First-principles data

crystal & symmetry & functional & ΔEf [eV/atom] \\
\hline
As2CuY & P4/nmm & PET-OMAD-S (machine-learned potential) & -0.87 \\
RuRh2Al3 & P-3m1 & PBEsol & -0.99 \\
AsB2N & P-4m2 & revTPSS & 0.11 \\
AgIrMoRu & P3m1 & PBE & 0.17 \\